Calculated properties

Q: What does harmonic transition-state theory on r²SCAN+rVV10//rev-vdW-DF2 give for the reaction Al(N(CH3)2)(hfac)* → Al(N(CH3)2)* + hfac* on Al/Cu-terminated η2-CuAl(001) (axes b < c < a) (hfac: hexafluoroacetylacetonate) (remark: the same calculation in rev-vdW-DF2 missed its lab check on barriers; the barrier may be too low, as DFT didn't follow the whole path)?
A: The lg(k_fwd/s⁻¹) at 200 °C is -6.1, the lg(k_fwd/s⁻¹) at 300 °C is -2.7, the lg(k_fwd/s⁻¹) at 400 °C is -0.2 and the log10 of the reverse rate coefficient in s⁻¹ per surface site at 300 °C, for unit coverages of the reacting species is 6.0.

Task: estimate the HSE06 on r²SCAN geometries result for AlAs (F-43m) with 6.25% of the Al atoms replaced by Zn (1.4×10²¹ cm⁻³) (periodic array of neutral dopants, at the undoped r2SCAN lattice, no spin-orbit coupling) (remark: not checked against measurements).
Answer: Fermi level penetration into the valence band (rigid bands of the pure host, same hole density) 0.238 eV and rigid-band density of states at the Fermi level of the undoped host at the same hole concentration 8.6e+21 per eV per cm³